DFT results

| Formula | Case | Method | Remark | Result |
|---|---|---|---|---|
| Ge(100)-(2×1), with one H on each dimer atom | etch step (*Ge)2(*GeH)GeCl + Cl(g) → (*Ge)2GeCl2 + *GeH• (Cl• breaking the Ge-Ge dimer bond), 1.28 nm² cell | HSE06-D3(BJ)//r²SCAN+rVV10 | this method missed its lab check on barriers; a barrierless path may exist; a lower path may exist; its electronic state is in doubt; semilocal DFT tends to lower or remove radicals' barriers; the etchant has already bound at the start; the saddle covers only part of the step; the saddle may be that of another motion | reverse reaction barrier 0.67 eV |
| AbC/BcA-stacked ZrSSe over HfSe2 (Se, Zr and S planes from the bottom up) | bottom-up stacking notation, uppercase anions, strained into a commensurate 1×1 cell | LDA | not checked against measurements; rough, as the gap is nearly or fully closed | VBM energy with the top-side vacuum level set to zero -5.502 eV; CB edge position vs. top vacuum level -5.438 eV |
| w-AlN | cadmium-for-aluminum substitution, charge 0, spin 1/2, about C3v symmetry, nucleus: N with 4 Al at 1.91 to 1.92 Å, 5.22 Å from the atom with the most spin | DD-PBE0 on HSE06 geometries | - | isotropic ¹⁴N hfcc 2.29 MHz; ¹⁴N anisotropic hyperfine constant b (A∥ = a + 2b) 0.71 MHz; ¹⁴N quadrupole coupling constant e²qQ/h 0.17 MHz; atomic spin population (Voronoi partitioning) 0.013 electrons |
| polar orthorhombic (Pca21) Hf0.75Zr0.25O2 with Ge on 3.12% of the cation sites | stress-free, one quasi-random Hf23Zr8GeO64 cell, uniform polarization reversal with the polar and spacer layers swapping roles | r²SCAN+rVV10 | not checked against measurements | energy difference between the reversed and initial states at fixed dopant positions -1.4 meV per formula unit; spontaneous polarisation along c, taken as half the switched charge 49.7 μC/cm2 |
| reaction HfCp2Cl2* → HfCpCl2* + (Cp)* on Hf/N-terminated HfN(100) | - | harmonic transition-state theory on r²SCAN+rVV10//rev-vdW-DF2 | the same calculation in rev-vdW-DF2 missed its lab check on barriers; DFT didn't follow the whole path | log10 of the rate constant of the forward reaction in s⁻¹ at 200 °C 11.7; log10 of the rate constant of the forward reaction in s⁻¹ at 300 °C 11.7; log10 of the rate constant of the forward reaction in s⁻¹ at 400 °C 11.8; common logarithm of the rate constant of the back reaction in s⁻¹ per site, at 300 °C and unit coverages -3.6; log10 of the reactive sticking probability at 300 °C 0.0 |
| MoF5(ads) → MoF4(ads) + F(ads) on Si-terminated Mo3Si(110) at an F precoverage of 14.8 nm⁻² | surface cell area 1.35 nm² | optB88-vdW//rev-vdW-DF2 | the same calculation in rev-vdW-DF2 missed its lab check on clean surfaces' barriers; the layer has a lower arrangement that the search missed; the surface itself rearranges; the layer rearranges into a higher form than its reference, and a lower one may exist; may include a further rebuilding of the surface; only an estimate, as no saddle converged | E_a,app (from the gas-phase reactant) 0.74 eV |
| monoclinic Ga2O3 | zirconium-for-gallium substitution adjacent to interstitial oxygen, most favourable atomic arrangement for each defect charge | HSE | the pair may not be bound; not checked against measurements | relaxation volume (charge state +2, electron reservoir at the VBM) 16.0 Å^3; trace of the relaxation volume tensor for q = +2, E_F at the CBM 30.9 Å^3 |
| surface reaction H2O* → OH* + H* over Ru(0001) at a chd coverage of 1.9 per nm² | 1.59 nm² cell, chd: 1,3-cyclohexadiene | harmonic transition-state theory on optB88-vdW//rev-vdW-DF2 | the same calculation in rev-vdW-DF2 missed its lab check on clean surfaces' barriers; any barrier to entering the layer is left out | log10 of the reactive sticking coefficient at 300 °C, neglecting site blocking by the layer -2.5 |